Computed values

[DFT-r2SCAN] LaNi3 in R-3m: permittivity at 633 nm (ε1) = -2.1, permittivity at 633 nm (ε2) = 27
[DFT-r2SCAN] ZrIr4Zn2Sn in P4/mmm: permittivity at 633 nm (ε1) = 4.3, permittivity at 633 nm (ε2) = 21